Computed values

At the LAK on r2SCAN geometries level, an In atom (bonded to 5 O; to 6 O without the defect; 2.44 Å from the defect) at an O vacancy (charge 0; the missing O was bonded to 2 In and 2 Zn; nearest metals In at 1.4 Å, Zn at 1.8 Å, In at 2.4 Å, Zn at 2.8 Å and In at 3.8 Å) in InGaZnO4 in the amorphous state (remark: such values missed their lab check, which had only other elements; a learned potential made the glass; the sign means little, as η is near 1) shows a QCC C_Q for In-115 of 206 MHz.